Calculated properties

At the DFT-r2SCAN level, Se-site Bi (next to 2 Hf and 1 Ta) in a sheet of hafnium tantalum selenide HfTaSe₄ (doped with 12.5% bismuth) shows a density of states N(E) averaged over approximately E_F ± 0.4 eV of 0.368 states/eV per atom. At the PBE+D3(BJ) level, a neutral missing Sb atom (6-fold site) in antimony telluride (Pnma) (supercell of 40 atoms, under antimony-rich conditions) shows a defect formation energy of 1.56 eV.